C16H24Br2N4O2S2 (#2) | r2SCAN with spin–orbit coupling | valence spin splitting: 0.00 meV | valence spin splitting coefficient α: 0.00 eV Å | conduction spin splitting: 0.00 meV | conduction spin splitting coefficient α: 0.00 eV Å
Hf2ZrZn (#10) | DFT (r2SCAN) | volume: 20.4 Å³ per atom
Y3CoCu (#12) | DFT (r2SCAN) | formation energy: -0.06 eV per atom
Sr5Mg4Al (#123) | DFT (r2SCAN) | colour CIELAB (L*): 82 | colour CIELAB (a*): -6 | colour CIELAB (b*): 2 | colour CIELAB (C*): 7
NaAgPbF6 (#102) | DFT (r2SCAN) | nearest neighbours (Pb–F): 2.09 Å | nearest neighbours (Na–F): 2.26 Å | nearest neighbours (Ag–F): 2.34 Å
Zr6IrZn (#148) | DFT (r2SCAN) | reflectance (450 nm): 58 % | reflectance (550 nm): 64 % | reflectance (633 nm): 63 % | reflectance (650 nm): 63 %
C16H11Cl2CuN3O2 (#2) | r2SCAN+rVV10 shifted to the HSE06 gap | onset of direct absorption at 1 per μm: 3.30 eV | computed onset above band gap: 0.01 eV | onset of direct absorption at 10 per μm: 4.69 eV | direct absorption at 589 nm: 0.00 per μm | efficiency of an ideal solar cell 0.5 μm thick by direct absorption: 1.6 %
MnAl(HPO4)2(OH)·6H2O (P-1) | hybrid DFT (HSE06) | computed least direct gap: 5.43 eV
RhIr2Ga3 (P4/mmm) | DFT (r2SCAN) | mean Bader basin volume (Rh): 16.0 Å³ | mean Bader basin volume (Ir): 18.1 Å³ | mean Bader basin volume (Ga): 10.1 Å³
Co2IrNb4Se12 (#12) | r2SCAN+rVV10 | states at the Fermi level: 0.20 per eV per atom
C2H3ON5 (#11) | r2SCAN+rVV10 | computed band gap: 3.99 eV
Y4Rh4Ga (#12) | DFT (r2SCAN) | permittivity at 633 nm (ε1): -0.21 | permittivity at 633 nm (ε2): 18
Fr2KGa3F12 (#166) | DFT (r2SCAN) | distance to the next valence band: 0.00 eV
Sc6SbAs3P2 (C2/m) | DFT (r2SCAN) | states at Fermi level with spin-orbit coupling: 0.13 per eV per atom
NiRhIn2 (#123) | DFT (r2SCAN) | reflectance (450 nm): 38 % | reflectance (550 nm): 45 % | reflectance (633 nm): 46 % | reflectance (650 nm): 48 %
EuAl4 (#139) | DFT (r2SCAN) | formation energy: -0.32 eV per atom